We ran PET-OMAD-S (machine-learned potential) on Cd2SeTe [R3m] (+2% biaxial strain in the (0001) plane) and found that its lowest zone-center optical phonon frequency (negative if imaginary) is 29.53 cm-1. We ran SevenNet-l3i5 (machine-learned potential) on orthorhombic AuNiCd2Pb2 [F222] and found that its lowest zone-center optical phonon frequency (negative if imaginary) is 29.52 cm-1. We ran PBEsol on tetragonal ZrSiS [P4/nmm] (+0.8% biaxial strain in the (110) plane) and found that its lowest zone-center optical phonon frequency (negative if imaginary) is 131.5 cm-1. We ran MACE-MPA-0 (machine-learned potential) on Ga4AlBP6 [Cm] and found that its lowest zone-center optical phonon frequency (negative if imaginary) is 77.94 cm-1. We ran PBE on cubic AuSn3 [Fm-3m] and found that its lowest zone-center optical phonon frequency (negative if imaginary) is 42.65 cm-1. When frankdicksonite (BaF2) (-3% biaxial strain in the (110) plane, other dimensions held) is calculated with MACE-MPA-0 (machine-learned potential), the lowest zone-center optical phonon frequency (negative if imaginary) is 184.2 cm-1. We ran PET-OMat-S+D3(BJ) (machine-learned potential) on tetragonal K2CuCl4 [P4/mmm] (remark: not the ground state) and found that its lowest zone-center optical phonon frequency (negative if imaginary) is 67.11 cm-1. When Al2AsSb [P-4m2] (+1% biaxial strain in the (001) plane) is calculated with SevenNet-l3i5 (machine-learned potential), the lowest zone-center optical phonon frequency (negative if imaginary) is 81.97 cm-1. When L12 NbRu3 (at 10 GPa) is calculated with PBEsol, the lowest zone-center optical phonon frequency (negative if imaginary) is 156.4 cm-1. We ran PET-OMat-S (machine-learned potential) on a two-dimensional crystal of ZrS2 and found that its lowest zone-center optical phonon frequency (negative if imaginary) is 128.7 cm-1. When tetragonal Al2PSb [P-4m2] (+1.2% uniaxial strain along [100]) is calculated with rev-vdW-DF2, the lowest zone-center optical phonon frequency (negative if imaginary) is 97.35 cm-1. We ran AM05 on hexagonal Be [P63/mmc] (+1.6% biaxial strain in the (0001) plane, other dimensions held) (remark: doubtful) and found that its lowest zone-center optical phonon frequency (negative if imaginary) is 490.6 cm-1. When tetragonal LaScO3 [I4/mcm] is calculated with PBE, the lowest zone-center optical phonon frequency (negative if imaginary) is -164.6 cm-1. When CaCl2-type PtO2 (-1.2% biaxial strain in the (001) plane) is calculated with PBE, the lowest zone-center optical phonon frequency (negative if imaginary) is 173.0 cm-1. When Ag2Se [I4/mmm] is calculated with r²SCAN, the lowest zone-center optical phonon frequency (negative if imaginary) is 65.67 cm-1. When rhombohedral MgSnN2 [R3m] is calculated with LDA (remark: doubtful), the lowest zone-center optical phonon frequency (negative if imaginary) is 134.0 cm-1. When hexagonal Ag3Cu2In [P-6m2] is calculated with PET-OMat-S (machine-learned potential), the lowest zone-center optical phonon frequency (negative if imaginary) is 43.05 cm-1. When L10 NiFe [P4/mmm] (-1.5% uniaxial strain along [001]) is calculated with EAM (force field), the lowest zone-center optical phonon frequency (negative if imaginary) is 392.4 cm-1. We ran Vashishta (force field) on cubic InP [F-43m] (-1.5% uniaxial strain along [110]) and found that its lowest zone-center optical phonon frequency (negative if imaginary) is 323.0 cm-1. We ran PBEsol on monoclinic LuScSi2O7 [C2] and found that its lowest zone-center optical phonon frequency (negative if imaginary) is 123.2 cm-1 and its mean clamped-ion dielectric constant is 3.424. We ran PET-MAD-S 1.6 (machine-learned potential) on orthorhombic NbVTi2Si4 [Pmmm] and found that its lowest zone-center optical phonon frequency (negative if imaginary) is -55.08 cm-1. When tetragonal RhAl2 [P4/mmm] is calculated with MACE-MPA-0 (machine-learned potential), the lowest zone-center optical phonon frequency (negative if imaginary) is 146.9 cm-1. We ran PBEsol on wurtzite SiC (+1% biaxial strain in the (11-20) plane) and found that its lowest zone-center optical phonon frequency (negative if imaginary) is 251.8 cm-1. We ran PBEsol on Na2AgScF6 [Fm-3m] and found that its lowest zone-center optical phonon frequency (negative if imaginary) is -131.4 cm-1.